Simulation summary

IrSi/Si (001), with interfacial Ca by DFT-r2SCAN -> energy per unit interface area 0.97 J/m2
YGa/CdTe (001) by DFT-r2SCAN -> energy per unit interface area -0.97 J/m2
NiAl/Ga$_{2}$AsSb (110) by DFT-r2SCAN -> energy per unit interface area 1.23 J/m2
Ag$_{3}$In/CdZnTe$_{2}$ (001) by DFT-r2SCAN -> energy per unit interface area 0.46 J/m2
LuSi/AlN (000$\bar{1}$) by DFT-r2SCAN -> energy per unit interface area 1.89 J/m2
IrGa/O-terminated diamond (001) by DFT-r2SCAN -> energy per unit interface area -1.92 J/m2
PtAl2 on β-Ga2O3(001) by DFT-r2SCAN -> energy per unit interface area -1.30 J/m2
LaIr5 on diamond(111) by DFT-r2SCAN -> energy per unit interface area 3.36 J/m2
Pt$_{2}$Si/Si (001), with interfacial N by DFT-r2SCAN -> energy per unit interface area 0.45 J/m2
VIr$_{3}$/InP (110) by DFT-r2SCAN -> energy per unit interface area 1.02 J/m2
Hf$_{5}$Si$_{3}$/Si (001), with interfacial Y by DFT-r2SCAN -> energy per unit interface area 0.60 J/m2
PtGa$_{2}$/3C-SiC (110) by DFT-r2SCAN -> energy per unit interface area 1.98 J/m2
Nb5Si3 on Si(001), with segregated Cl by DFT-r2SCAN -> energy per unit interface area 1.30 J/m2
VPd$_{3}$/β-Ga$_{2}$O$_{3}$ (010) by DFT-r2SCAN -> energy per unit interface area 1.25 J/m2
IrSi/Si (001), with interfacial Mg by DFT-r2SCAN -> energy per unit interface area 1.06 J/m2
V3Pd on InP(001) by DFT-r2SCAN -> energy per unit interface area -0.09 J/m2
NbCrN/β-Ga$_{2}$O$_{3}$ (010) by DFT-r2SCAN -> energy per unit interface area 0.33 J/m2
YAu/diamond (110) by DFT-r2SCAN -> energy per unit interface area 3.78 J/m2
RhSn/ZnO (10$\bar{1}$0) by DFT-r2SCAN -> energy per unit interface area 1.16 J/m2
PdH/3C-SiC (110) by DFT-r2SCAN -> energy per unit interface area 0.49 J/m2
Zr/InGaP$_{2}$ (110) by DFT-r2SCAN -> energy per unit interface area -2.04 J/m2
Ta$_{2}$B/AlN (000$\bar{1}$) by DFT-r2SCAN -> energy per unit interface area 3.10 J/m2
RuGa/ZnO (0001) by DFT-r2SCAN -> energy per unit interface area 1.50 J/m2
Ni$_{2}$P/SiGe (110) by DFT-r2SCAN -> energy per unit interface area 0.60 J/m2